Crystal; Space group; System; Functional; Result; expt.
Zn₃Al₂S₆; Cm; -; r²SCAN; volume 21 Å³/atom; -
tavorite vanadium fluorophosphate; -; -; HSE06; computed band gap 2.9 eV; -
CaFe2O4-type strontium indate; -; -; r2SCAN's bands fitted to HSE06's (with spin-orbit coupling); band gap of the bands used, in HSE06 with spin-orbit coupling 3.46 eV; -
Mg4Te3Se; Pmm2; temperature: 300; derived from AMSET without the carriers' screening of phonons (r2SCAN's bands fitted to HSE06's, with spin-orbit coupling), and from the phonons' Boltzmann equation (r2SCAN+rVV10); peak figure of merit with holes at 600 K for the lattice scaled from 300 K 0.056; -
Ag₂BeSnSe₄; I4̄; -; HSE06; computed least direct gap 1.43 eV; -
Mg₃Fe₈Al; P3m1; -; r²SCAN; computed band gap 0.0 eV; -
rocksalt tin monoselenide; -; -; r2SCAN+rVV10; "shear modulus 33 GPa; Young's modulus 83 GPa"; SnSe (α, Pnma): shear modulus = 16 GPa, Young's modulus = 39 GPa
platinum diselenide (PtSe₂); P3̄m1; -; HSE06; computed least direct gap 1.27 eV; -
Ca₃AsN; Pnma; -; r2SCAN's bands fitted to HSE06's (with spin-orbit coupling); band gap of the bands used, in HSE06 with spin-orbit coupling 1.64 eV; -
BaCuSn₂ (150); Cmcm; -; r2SCAN+rVV10; work function 3.6 eV; -
CaTa₂N₄; Ama2; -; r2SCANh; net moment 0.0 μB/atom; -
TiSn₂O₄; P4₂/mbc; -; HSE06; volume 15 Å³/atom; -
Li3LuO3; R-3; -; HSE06; computed band gap 6.3 eV; -
beta-VO(SO4); Pnma; -; r2SCAN+DMFT at 600 K with no U on the anions; "photon energy at which an insulator's absorption reaches 5 per μm by DMFT 4.0 eV; solar absorptance of a 200 nm film by DMFT 9.7 %; absorption coefficient at 633 nm by DMFT 1.0 per μm; reflectance at 633 nm by DMFT 11 %"; -
CaNb₂O₄; Pbcn; -; HSE06; "computed least direct gap 2.35 eV; computed band gap with spin-orbit coupling 2.20 eV"; -
Sc₄GeN₃; P6₃/mmc; -; r2SCAN, with independent particles; "film's extinction coefficient k at 193 nm 1.69; film's refractive index n at 193 nm 2.07"; -
CrHf2O6; P-1; -; r2SCAN+U; "density 8.78 g/cm³; energy above competing phases 136 meV/atom"; -
Ni₃Sb₂Te₂; Cm; start: PBEsol; G0W0@PBEsol; "lifetime of electrons at 2 eV by G0W0 from PBEsol 6.4 fs; inelastic mean free path of electrons at 2 eV by G0W0 from PBEsol 4.6 nm; lifetime of holes at 2 eV by G0W0 from PBEsol 4.6 fs; inelastic mean free path of holes at 2 eV by G0W0 from PBEsol 0.4 nm; inelastic mean free path of electrons at 5 eV by G0W0 from PBEsol 2.18 nm"; -
SrZr₂O₅ (010); Cmcm; -; r²SCAN; ionization energy 5.6 eV; -
Ni18MnO20; I4/mmm; -; r2SCAN+U; bulk modulus 201 GPa; -
NaCu₄S₄; P3̄m1; -; r²SCAN; energy of formation -0.5 eV/atom; -
Sr₃Si₂As₄; C2/c; -; Boltzmann equation in r2SCAN+rVV10; "share of the lattice thermal conductivity that is tunnelling between modes at 300 K by the Boltzmann equation in r2SCAN 6.00 %; ratio of the best direction's lattice thermal conductivity to the worst's at 300 K by the Boltzmann equation in r2SCAN 1.42; lattice thermal conductivity in its worst direction at 300 K by the Boltzmann equation in r2SCAN 3.09 W/(m K); mean width of the phonons, as a share of their frequency, at 300 K by the Boltzmann equation in r2SCAN 1.00 %; mean lattice thermal conductivity at 300 K by the Boltzmann equation in r2SCAN 3.65 W/(m K); mean lattice thermal conductivity in r2SCAN with dispersion forces at 300 K in grains of 20 nm 1.614 W/(m K)"; -
SbSiTe3; R-3; -; phonons at Γ and the response to a field (r2SCAN+rVV10); "static permittivity, as AMSET was given it 33.4; polar phonon's effective energy 17 meV"; -
Na2PdC2; P-3m1; -; r²SCAN; net moment 0.0 μB/atom; -